Co4NbTi (space group C2/m, monoclinic), neutral Nb vacancy defect, calculated in a cell of 36 atoms by PBEsol -> average outward relaxation of the first-neighbor shell around the defect -0.048 Å, maximum atomic displacement in the host lattice 0.387 Å
Co2Ru4NbTa (space group Pmm2, orthorhombic) by HSE06 -> N(E) within ~0.4 eV of E_F 0.695 states/eV per atom
NaCoCaBaN (space group Imma, orthorhombic) by SevenNet-0 (machine-learned potential) -> Voigt–Reuss–Hill shear modulus 18.41 GPa, Young's modulus (Voigt–Reuss–Hill average) 48.05 GPa, maximum phonon frequency at Γ (simulation cell) 755.7 cm^-1, Poisson's ratio ν_H in the Hill approximation 0.305, longitudinal wave velocity of the polycrystalline aggregate 4.087 km/s, polycrystalline shear wave velocity 2.166 km/s
SnPbSe2(100) surface (space group P4/nmm, tetragonal), film 8.5 angstroms in thickness by PBEsol -> ionization potential 4.42 eV
Rb2TiCl4Br2 (space group I4/mmm), Se substituting for Cl, 1 in 16 by SCAN+rVV10 -> cell spin magnetic moment 1 Bohr magnetons, largest atomic spin magnetic moment 0.506 Bohr magnetons
rock-salt SnTe (space group Fm-3m), Mg substituting for Sn, 1 in 16 by PBEsol -> substitutional energy -0.92 eV
GaCu4Pt (space group P-3m1, trigonal) by PBEsol -> lowest Γ-point phonon frequency excluding acoustic modes (imaginary reported as negative) 66.91 cm^-1
VRh (space group P4/mmm), (101) surface, 6.5 Å film by rev-vdW-DF2 (remark: doubtful: it includes the strain energy of another functional's geometry) -> surface formation energy 2.65 J m-2